With HSE06, we obtain for RaAlInTe4 (space group I222) a longest distance from Ra to its first shell of neighbours of 3.730 Å.